DFT results

According to RPBE//rev-vdW-DF2, the reaction Ir(EtCp)(chd)* + H* → Ir(chd)* + EtCpH* on Ir(211) precovered with 5.5 H per nm² (1.82 nm² cell, EtCpH: 1-ethylcyclopentadiene, chd: 1,3-cyclohexadiene) (remark: an adsorbate's ring lies on the surface, and has nearly left its metal) has an activation barrier from the separately adsorbed reactants of 1.02 eV.